Sc4GaAlN2 (11-20) (space group P-6m2), 8.0-Å-thick slab
functional: r2SCAN+SOC
density of states within about 0.2 eV of the Fermi level: 0.607 states/eV per atom

Ca2RuSi2 (space group C2/m)
functional: r2SCAN meta-GGA
density of states within about 0.2 eV of the Fermi level: 0.483 states/eV per atom

PdAg (11-20) (space group P-6m2), 8.4-Å-thick slab
functional: optB88-vdW
remark: doubtful
density of states within about 0.2 eV of the Fermi level: 0.752 states/eV per atom

Zr2IrP (space group P21/m), (010) surface, 5.7 Å film
functional: r2SCAN meta-GGA
density of states within about 0.2 eV of the Fermi level: 0.838 states/eV per atom

Au3Zn (11-20) (space group P-6m2), 4.4-Å-thick slab
functional: HSE06 hybrid DFT
density of states within about 0.2 eV of the Fermi level: 0.290 states/eV per atom

MgNi4P2 (11-20) (space group R-3m), 3.8-Å-thick slab
functional: r2SCAN+rVV10
density of states within about 0.2 eV of the Fermi level: 0.544 states/eV per atom

YNi2Zn4 (100) (space group I4/mmm), 9.5-Å-thick slab
functional: DFT (PBEsol)
density of states within about 0.2 eV of the Fermi level: 0.561 states/eV per atom

SrRuGa (101) (space group P4/nmm), 15.1-Å-thick slab
functional: HSE06 hybrid DFT
density of states within about 0.2 eV of the Fermi level: 0.345 states/eV per atom

Sc5Pt4Sn (space group P4/mmm)
functional: DFT (PBEsol)
density of states within about 0.2 eV of the Fermi level: 0.644 states/eV per atom

Zr6Ru5Pd (001) (space group Immm), 13.8-Å-thick slab
functional: r2SCAN+rVV10
density of states within about 0.2 eV of the Fermi level: 0.610 states/eV per atom

ZrTi2C3 (space group I4/mmm), (110) surface, 4.4 Å film
functional: HSE06 hybrid DFT
density of states within about 0.2 eV of the Fermi level: 0.064 states/eV per atom

HfZr2N (space group Immm)
functional: r2SCAN meta-GGA
density of states within about 0.2 eV of the Fermi level: 0.476 states/eV per atom
mean Fermi velocity: 4.066 10⁵ m/s

Ca3MgIn4 (space group P4/mmm)
functional: r2SCAN+D3(BJ)
density of states within about 0.2 eV of the Fermi level: 0.326 states/eV per atom

Zr6RuIn (space group R-3)
functional: r2SCAN meta-GGA
density of states within about 0.2 eV of the Fermi level: 0.980 states/eV per atom

Co2Pt2Cu (010) (space group Imm2), 5.4-Å-thick slab
functional: DFT (PBEsol)
density of states within about 0.2 eV of the Fermi level: 1.201 states/eV per atom
spin polarisation near the Fermi level: -54.87 %
largest spin moment on one atom: 1.981 μB

Au2SnSb2 (space group R-3m), (0001) surface, 8.0 Å film
functional: r2SCAN meta-GGA
density of states within about 0.2 eV of the Fermi level: 0.906 states/eV per atom